{"compound": "methylated a-SiO2 representing SiOCH, with surface densities of 2.8 nm⁻² for Si-CH3 and 1.4 nm⁻² for OH", "system": "bis(2,4-dimethylpentadienyl)ruthenium adsorbed on a full inhibitor layer of (dimethylamino)trimethylsilane (bound by SiMe3(NMe2) + H* → SiC3H9* + C2H7N; 0.7 per nm²), 1.45 nm² cell", "method": "transition-state theory on rev-vdW-DF2//r2SCAN+rVV10", "remark": "not checked against measurements; one patch of a glass that a learned potential made; the slab may have a lower form; with estimated vibrations", "log10(k_des/s⁻¹) for molecular desorption at 150 °C": 12.9}
{"compound": "surface product of (t-BuN)2Mo(NMe2)2 + O-H* → O-Mo(N-t-Bu)2(NMe2)* + NHMe2 on a-Al2O3 with 7.2 OH sites per square nanometer", "system": "H2 adsorbed, 2.22 nm² cell", "method": "transition-state theory on rev-vdW-DF2//r2SCAN+rVV10", "remark": "not checked against measurements; one patch of a glass that a learned potential made; the precursor's own reaction is doubtful; the slab has a lower form", "log10(k_des/s⁻¹) for molecular desorption at 350 °C": 13.1, "log10(k_des/s⁻¹) for molecular desorption at 450 °C": 13.0}
{"compound": "bare Ru(0001)", "system": "tricarbonyl(2,3-dimethylbutadiene)ruthenium adsorbed on a full inhibitor layer of butanal (bound by butanal → C4H7O* + ½ H2; 3.8 per nm²), 1.57 nm² cell", "method": "transition-state theory on r2SCAN+rVV10", "remark": "not checked against measurements; with estimated vibrations", "log10(k_des/s⁻¹) for molecular desorption at 150 °C": 12.5}
{"compound": "clean (110) facet of W", "system": "tetrakis(ethylmethylamido)hafnium adsorbed on a full inhibitor layer of pyridine (bound by pyridine → C5H4N* + ½ H2; 4.7 per nm²), 1.48 nm² cell", "method": "transition-state theory on r2SCAN+rVV10", "remark": "not checked against measurements; with estimated vibrations", "log10(k_des/s⁻¹) for molecular desorption at 150 °C": 12.9}